Computed values

## Co2TiHfSb2 in R3m, substitutional Sc on the Ti site, 25% Sc
DFT (PBEsol) results
lattice constant a: 4.197 Å
lattice constant c: 20.56 Å
mean distance from the doped site to its 4 nearest neighbours: 2.619 Å
change in volume per atom: 1.287 %

## nickel cobalt sulfide (NiCo2S4) in I4_1/amd, substitutional Sb on the Ni site, 1 in 4
DFT (PBEsol) results
lattice constant a: 6.619 Å
lattice constant c: 9.386 Å
mean distance from the doped site to its 4 nearest neighbours: 2.464 Å
change in volume per atom: 5.819 %

## Ti3CN2 in P-3m1
DFT (PBEsol) results
lattice constant a: 2.995 Å
lattice constant c: 7.339 Å
density: 5.347 g/cm³
mean distance to the nearest neighbour: 2.109 Å
shortest distance between two atoms: 2.104 Å

## Re4Sn4AsS15 in P3m1
PBE+D3(BJ) results
lattice constant a: 6.821 Å
lattice constant c: 11.65 Å